Computed values

H2O2/F⁻ oxidation of the Ge-Ge bond in Ge(GeH3)2(OH)-GeH3, a cluster model of germanium, in water, 3 further explicit waters, etchant at 1 mol/L, its parts already together, multistep oxidation
functional: PBE0-D3(BJ)/SMD//B3LYP-D4
remark: this method missed its lab check; in ωB97M-V/SMD it lies below a neighboring minimum, so is no barrier from that side
Gibbs free energy of the first transition state (Ge-O bond formation and 2 H transfers) relative to the separated reactants at 25 °C: 63.6 kJ/mol

tetragonal PbZr0.5Ti0.5O3(001) thin film (space group P4mm) with rhodium (001) top and bottom electrodes shorted together, 16 cation planes thick, ending in (Zr,Ti)O2 below and PbO above, ordered alloy, fcc Rh strained to fit the film, single domain, at the top electrode
functional: RPBE on r2SCAN+rVV10 geometries
remark: the same calculation in r2SCAN+rVV10 missed its lab check; the electrode is strained by up to 6.0%; an interface reacted; includes any change in the interface's bonding
Φ_n(P away from electrode) − Φ_n(P toward electrode): 0.00 eV

adsorbate-free rutile GeO2(110), etch step CHF3(g) → CHF2 (on 1 O) + F (on 1 Ge) (CHF3 breaking its C-F bond), 1.07 nm² cell
functional: rev-vdW-DF2//r2SCAN+rVV10
remark: not checked against measurements; sensitive to the slab's thickness
energy change on adsorption of the intact reactant (negative if bound): -0.49 eV
reaction energy from separated reactants to product: -1.39 eV

a-GaZnO (Ga:Zn = 2:1), Ga atom (bonded to 4 O; 3.59 Å from the defect) at an O vacancy (charge 0; the missing O was bonded to 2 Ga and 1 Zn; nearest metals Ga at 1.5 Å, Ga at 1.6 Å, Zn at 3.3 Å, Ga at 3.3 Å and Ga at 3.5 Å)
functional: r2SCAN
remark: such values missed their lab check; a learned potential made the glass
⁷¹Ga quadrupolar coupling constant C_Q: -15.3 MHz
η_Q: 0.53